First-principles data

When a free-standing (111) film of 4 cation layers cut from polar orthorhombic (Pca21) ZrO2 (polar axis c, with 1 × (F⁻ added on the positive face and O replaced by F on the negative face) per 46 Å² cell) is calculated with r2SCAN+rVV10 (remark: not checked against measurements), the average bond length in cation layer 1 from the positive polar surface is 2.130 Å, the average bond length in cation layer 2 from the positive polar surface is 2.147 Å, the average bond length in cation layer 3 from the positive polar surface is 2.147 Å and the average bond length in cation layer 4 from the positive polar surface is 2.120 Å.
When a freestanding (110) film of cubic-phase CeO2 (fluorite, space group Fm-3m) with a thickness of 4 cation layers (bare) is calculated with r2SCAN+rVV10 (remark: not checked against measurements), the layer-averaged bond length for cation layer 1 (layer 1 outermost, both faces averaged) is 2.270 Å and the layer-averaged bond length for cation layer 2 (layer 1 outermost, both faces averaged) is 2.345 Å.
When a free-standing (10-10) film of 8 cation layers cut from α (corundum, R-3c) Al2O3 (indexed on a 4.8 × 4.8 × 13.0 Å cell, bare) is calculated with r2SCAN+rVV10 (remark: not checked against measurements), the layer-averaged bond length for cation layer 1 (layer 1 outermost, both faces averaged) is 1.806 Å, the layer-averaged bond length for cation layer 2 (layer 1 outermost, both faces averaged) is 1.872 Å, the layer-averaged bond length for cation layer 3 (layer 1 outermost, both faces averaged) is 1.890 Å and the layer-averaged bond length for cation layer 4 (layer 1 outermost, both faces averaged) is 1.899 Å.
We ran r2SCAN+rVV10 on a Pca2_1 HfO2 (111) slab in vacuum (2 cation layers) (polar axis c, in-plane lattice relaxed, with areas as cut, bare, faces named by its polarization as cut) (remark: not checked against measurements; the film left that phase as it relaxed, and what it became depends on the search) and found that its average bond length in cation layer 1 from the positive polar surface is 2.124 Å and its average bond length in cation layer 2 from the positive polar surface is 2.125 Å.
We ran r2SCAN+rVV10 on a free-standing (110) film of 4 cation layers cut from α-PbO2-type (Pbcn) TiO2 (indexed on a 4.5 × 5.5 × 4.9 Å cell, bare) (remark: not checked against measurements) and found that its layer-averaged bond length for cation layer 1 (layer 1 outermost, both faces averaged) is 1.909 Å and its layer-averaged bond length for cation layer 2 (layer 1 outermost, both faces averaged) is 1.941 Å.
We ran r2SCAN+rVV10 on a Pca2_1 Hf0.5Zr0.5O2 (001) slab in vacuum (6 cation layers) (polar axis c, Hf and Zr in alternate planes, at -1.5% biaxial strain, with 1 × (OH⁻ added on the positive face and H⁺ added on the negative face) per 26 Å² cell) (remark: not checked against measurements) and found that its average bond length in cation layer 1 from the positive polar surface is 2.079 Å, its average bond length in cation layer 2 from the positive polar surface is 2.130 Å, its average bond length in cation layer 3 from the positive polar surface is 2.127 Å, its average bond length in cation layer 4 from the positive polar surface is 2.128 Å, its average bond length in cation layer 5 from the positive polar surface is 2.128 Å and its average bond length in cation layer 6 from the positive polar surface is 2.092 Å.
When a freestanding ZnO thin film with (10-10) orientation and 6 cation layers derived from the wurtzite structure (P63mc) (2×1 cell, with 1 NH3 taken up on each face per 34 Å² cell) is calculated with r2SCAN+rVV10 (remark: not checked against measurements; sensitive to the arrangement of H), the bond length averaged over cation layer 1 counting inward from the surface with the higher vacuum level E_vac is 1.952 Å, the bond length averaged over cation layer 2 counting inward from the surface with the higher vacuum level E_vac is 1.969 Å, the bond length averaged over cation layer 3 counting inward from the surface with the higher vacuum level E_vac is 1.969 Å, the bond length averaged over cation layer 4 counting inward from the surface with the higher vacuum level E_vac is 1.969 Å, the bond length averaged over cation layer 5 counting inward from the surface with the higher vacuum level E_vac is 1.969 Å and the bond length averaged over cation layer 6 counting inward from the surface with the higher vacuum level E_vac is 1.952 Å.
When free-standing GeO2 in the rutile structure (P42/mnm, (001) slab, thickness = 6 cation layers) (bare) is calculated with r2SCAN+rVV10 (remark: not checked against measurements), the layer-averaged bond length for cation layer 1 (layer 1 outermost, both faces averaged) is 1.789 Å, the layer-averaged bond length for cation layer 2 (layer 1 outermost, both faces averaged) is 1.931 Å and the layer-averaged bond length for cation layer 3 (layer 1 outermost, both faces averaged) is 1.892 Å.